Computed values

In2BiSb (space group P21/m), -0.75% biaxial strain in the (100) plane by DFT (PBEsol) → maximum first-shell Sb–neighbour separation r_max 3.028 Å, out-of-plane strain ε_⊥ for the (100) orientation 1.450 %
ZrAuSn (space group Pnma) by WC → DOS near E_F (about ±0.4 eV) 0.478 states/eV per atom
Sn2Te3 (space group R-3m), +3% biaxial strain in the (0001) plane by optB88-vdW → DOS near E_F (about ±0.2 eV) 0.568 states/eV per atom
rhombohedral N₂ScY (space group R3̄m) by PET-MAD-S 1.6 (machine-learned potential) → cell volume per atom 13.0 Å^3/atom
CaCu2Al (space group P63/mmc) by HSE06 hybrid DFT → DOS near E_F (about ±0.2 eV) 0.332 states/eV per atom
monoclinic Ca₂O₈SeW (space group P2/c), uniaxially strained by +2.25% along [100], zero transverse strain by r2SCAN+rVV10 → theoretical direct gap E_g,dir 4.557 eV
trigonal Hg₂MgTe₆Zn₃ (space group P3m1) by HSE12s → theoretical direct gap E_g,dir 1.219 eV
tetragonal niobium disulphide (space group I4₁/a) by r2SCAN meta-GGA → theoretical energy gap 0.28 eV; vs lab value: NbS2 (2H, P63/mmc): band gap = 0 eV (a metal, no gap)
orthorhombic Ge₂SeTe (space group Pmn2₁) by r2SCAN+rVV10 → effective mass of electrons 0.31 m_0
monoclinic C₃H₃BrN₂O₃ (space group P2₁/m) by r2SCAN+D4 → direction-averaged hole mass m_h (harmonic mean) 2.805 m_0
infinite-layer SrCuO2 (space group P4/mmm) by DFT (PBEsol) → bulk modulus 123 GPa
orthorhombic Hf₂O₆PbSr (space group Imm2) by r2SCAN meta-GGA → theoretical energy gap 3.99 eV
trigonal Al₆IrRhW₄ (space group P3̄m1) by DFT-LDA → theoretical energy gap 0.00 eV
trigonal Ge₂S₂SnTe (space group P3m1) by r2SCAN meta-GGA → formation enthalpy -0.17 eV atom⁻¹
In2Ga3N5 (space group Cm) by PET-OMat-S (machine-learned potential) (remark: without LO-TO splitting) → highest optical phonon frequency at Γ 628 1/cm
Cs3Cu2I (space group P4/mmm), on the lattice of Cs3Au2I by vdW-DF2 → bulk modulus 10 GPa
MgZnMo2O8 (space group P2) by DFT (PBEsol) → lowest Γ-point phonon frequency excluding acoustic modes (imaginary reported as negative) 99.24 1/cm, direction-averaged optical dielectric constant 5.487, mean long-wavelength refractive index 2.342
monoclinic S₃SeTe₂Zn₆ (space group Cm) by DFT (PBEsol) → a 14.78 Å, unit-cell edge length b 3.987 Å, length of lattice vector c 9.505 Å, density 5.070 g/cm³, mean nearest-neighbour distance 2.392 Å, lattice parameter β (conventional cell) 105.9 deg
FeCoPt (space group P63/mmc), at 6 GPa by DFT-LDA (remark: doubtful) → spin-orbit-induced magnetic anisotropy energy (positive for an easy axis) -3.354 meV/atom, K_u -45.39 MJ/m³
rhombohedral CdPbSTe (space group R3m) by PET-MAD-S 1.6 (machine-learned potential) (remark: without LO-TO splitting) → highest optical phonon frequency at Γ 241 1/cm
monoclinic Br₅Cs₂Na₃ (space group C2/m), keeping the Rb₂Na₃Br₅ lattice by r2SCAN meta-GGA (remark: doubtful) → direction-averaged hole mass m_h (harmonic mean) 1.389 m_0
monoclinic NiPd₅ (space group C2/m) by PET-OMat-S (machine-learned potential) → lowest Γ-point phonon frequency excluding acoustic modes (imaginary reported as negative) 88.08 1/cm
monoclinic Co₄FeNi₈ (space group C2/m) by r2SCAN meta-GGA → formation enthalpy -0.03 eV atom⁻¹
tetragonal Au₄Mg₃Nb (space group P4/mmm) by HISS+SOC → DOS near E_F (about ±0.2 eV) 0.336 states/eV per atom